Sc2SnO5 (space group Cc) was studied in r2SCAN+rVV10, where its crystal density equals 4.93 g cm⁻³, its E_compound − E_competing phases equals 60 meV per atom and its atomization energy per atom equals 6.39 eV per atom.